Task: estimate the DFT (r2SCAN) result for hexagonal W$_3$Se$_4$ (No. 176).
Answer: G$_H$ 37.06 GPa, VRH-averaged elastic modulus E 94.27 GPa, stiffness matrix element C11 89.78 GPa, stiffness matrix element C12 49.59 GPa, stiffness matrix element C13 47.73 GPa and stiffness matrix element C33 172.7 GPa

Task: estimate the hybrid DFT (HSE06) result for rhombohedral Sn$_2$FeLiO$_6$ (No. 146) (spins 120° spiral).
Answer: net magnetization 0.00 μB/atom

Q: What does OFR2 give for hexagonal GaCuHf (No. 189)?
A: The cell volume per atom is 15.5 A^3/atom.

Task: estimate the hybrid DFT (HSE06) result for moganite (SiO$_2$) (+1.5% uniaxial strain along [100]).
Answer: calculated band gap 7.73 eV
In the lab, unstrained SiO2 (quartz, P3121) shows a band gap of 9.0 eV (approximate).

Task: estimate the hybrid DFT (HSE06) result for orthorhombic GaAlPt$_2$NiTi (No. 25) (Pmm2 order with 100% unlike pairs).
Answer: density of states within about 0.4 eV of the Fermi energy 0.474 states/eV per atom

Q: What does DFT (r2SCAN) give for orthorhombic InSc$_3$YN$_5$ (No. 44)?
A: The threshold energy for strong absorption (10 per micrometer) is 2.202 eV, the spectral reflectance at 589 nm is 31.75 %, the real refractive index (589 nm) is 3.549, the absorption index k at 589 nm is 0.326, the real refractive index (193 nm) is 2.598 and the absorption index k at 193 nm is 1.662.

Q: What does PET-OMAD-S (machine-learned potential) give for monoclinic Nb$_2$V$_9$ (No. 12) (remark: without LO-TO splitting)?
A: The highest phonon wavenumber at q = 0 (without LO–TO splitting) is 241 1/cm.

Q: What does PET-OMat-S (machine-learned potential) give for orthorhombic CoPt$_2$Fe (No. 47) (remark: without LO-TO splitting)?
A: The highest phonon wavenumber at q = 0 (without LO–TO splitting) is 250 1/cm.

Q: What does PET-OMat-S (machine-learned potential) give for tetragonal ScLiK$_2$Br$_6$ (No. 87) (remark: without LO-TO splitting)?
A: The highest phonon wavenumber at q = 0 (without LO–TO splitting) is 245 1/cm.

Q: What does DFT (r2SCAN) give for tetragonal LuLaN$_2$ (No. 123)?
A: The stiffness matrix element C33 is 282.9 GPa, the stiffness matrix element C44 is 104.8 GPa, the Voigt-Reuss-Hill Poisson ratio ν$_{VRH}$ is 0.232, the longitudinal sound speed in the polycrystalline material is 5.659 km s⁻¹, the transverse sound velocity v$_t$ of the polycrystalline aggregate is 3.344 km s⁻¹ and the Debye temperature Θ$_D$ from the average sound velocity is 436.1 K.

Q: What does PET-OMat-S (machine-learned potential) give for Li2CdSTe (P3m1) (remark: without LO-TO splitting)?
A: The highest phonon wavenumber at q = 0 (without LO–TO splitting) is 298 1/cm.

Q: What does PET-OMat-S (machine-learned potential) give for monoclinic NiPtZr$_2$Si$_4$ (No. 6)?
A: The cell volume per atom is 16.1 A^3/atom.

Q: What does rev-vdW-DF2 give for a 2D form of Mo$_2$WS$_6$?
A: The ionization potential is 6.03 eV.

Q: What does hybrid DFT (HSE06) give for rhombohedral Y$_2$SeH$_4$ (No. 166) (on the lattice of La2SeH4)?
A: The calculated minimum direct energy gap is 2.305 eV.

Task: estimate the MACE-MPA-0+D3(BJ) (machine-learned potential) result for tetragonal AlIn$_4$AgSe$_8$ (No. 111).
Answer: formation energy -0.54 eV atom⁻¹

Task: estimate the DFT (r2SCAN) result for orthorhombic AlIn$_4$P$_3$Sb$_2$ (No. 44) (at 4 GPa).
Answer: cell volume per atom 26.5 A^3/atom